Calculated properties

- Sc5As4Te [P63/mmc]: r2SCAN meta-GGA first-step H2 uptake by mass 0.15 %
- Y3ZnIn2 [#123]: r2SCAN meta-GGA first-step H2 uptake by mass 0.36 %